Calculated properties

Compound & Symmetry & Case & Theory & Remark & Highest zone-center phonon frequency [cm-1] \\
\hline
orthorhombic ordered Al₀.₂₅Ga₀.₇₅N & Pmm2 & - & BEEF-vdW & without LO-TO splitting & 702 \\
MgLiVO4 & Cmcm & at 10 GPa & HSE06 & without LO-TO splitting & 978 \\
monoclinic SrPbZnO₂ICl & Cm & - & r2SCAN & without LO-TO splitting & 641 \\
orthorhombic Hf₂Mo intermetallic & Cmcm & [010] axis strained by +2%, remaining dimensions unchanged & MACE-MPA-0 (machine-learned potential) & without LO-TO splitting & 146 \\